Computed values

r2SCAN run on amorphous InGaZnO4 of low density (5.53 g/cm³), O atom (neighbours In at 2.07 Å (which has 5 O), In at 2.13 Å (6 O), In at 2.18 Å (6 O); 2.93 Å from the defect) at an O vacancy (charge +1; the missing O was bonded to 3 In and 1 Ga; nearest metals Ga at 1.8 Å, In at 2.3 Å, In at 2.5 Å, In at 2.7 Å and Ga at 3.3 Å) (remark: not checked against measurements; a learned potential made the glass; this form is never the stable one in HSE06) finished: ¹⁷O isotropic hfcc = -65.7 MHz, smallest-magnitude ¹⁷O A-tensor principal component = -54.7 MHz, ¹⁷O hyperfine principal value (intermediate in magnitude) = -55.8 MHz, principal ¹⁷O HFCC (largest in magnitude) = -86.6 MHz